First-principles data

Ta2N2PCl [Pc] ((010) plane strained biaxially by +2%) was studied in PET-MAD-S 1.6 (machine-learned potential), where its E_strain equals 10.11 meV per atom and its half-trace of the in-plane stress tensor (compression negative) equals 5.409 GPa.
GeBi2Sb2I2 [R-3m] (-1.6% biaxial strain in the (0001) plane) was studied in rev-vdW-DF2, where its E_strain equals 3.870 meV per atom and its half-trace of the in-plane stress tensor (compression negative) equals -1.147 GPa.
Within DFT (PBE), baddeleyite-type TiO2 [P21/c] (+1.6% biaxial strain in the (001) plane, other dimensions held) is found to have an E_strain of 6.553 meV per atom and a half-trace of the in-plane stress tensor (compression negative) of 6.087 GPa.
Within MACE-MPA-0 (machine-learned potential), CoPdSi2 [P2_1] ((001) biaxial strain, ε_∥ = +1%, ε_⊥ = 0) is found to have an E_strain of 2.957 meV per atom and a half-trace of the in-plane stress tensor (compression negative) of 3.631 GPa.
Within DFT (PBEsol), CdHgS2 [P3m1] (-2% uniaxial strain along [0001]) is found to have an E_strain of 2.121 meV per atom and a longitudinal stress in uniaxial tension (+) or compression (−) of -1.275 GPa.
Eu2MgO3 [Immm] ((010) biaxial strain, ε_∥ = -2.4%, ε_⊥ = 0) was studied in MACE-MPA-0 (machine-learned potential), where its E_strain equals 14.77 meV per atom and its half-trace of the in-plane stress tensor (compression negative) equals -7.541 GPa.
Within MACE-MPA-0 (machine-learned potential), GeSi3 [P-4m2] ((100) plane strained biaxially by -1.5%) is found to have an E_strain of 5.209 meV per atom and a half-trace of the in-plane stress tensor (compression negative) of -2.675 GPa.
W5Ge3Si7 [Fmm2] (ε_[100] = +1%, uniaxial) was studied in PET-MAD-S 1.6 (machine-learned potential), where its E_strain equals 1.676 meV per atom and its longitudinal stress in uniaxial tension (+) or compression (−) equals 3.901 GPa.